Computed values

Compound  System  Theory  Reaction enthalpy at 298 K [eV]
reaction Ru(acac)2(CO)2(g) + 6 NH3(g) → Ru(s) + 6 HCN(g) + 6 CO(g) + 13 H2(g)  acac: acetylacetonate  CCSD(T) with measured sublimation enthalpies  15.33